Task: estimate the r2SCAN+rVV10 result for Cs2MgSiTe4 in P2/c.
Answer: calculated least direct gap 1.75 eV

Q: What does DFT-HSE06 give for RbDy2CuS4 in Cmcm (remark: 4f levels left out)?
A: The calculated least direct gap is 2.07 eV and the calculated band gap with spin-orbit coupling is 1.89 eV.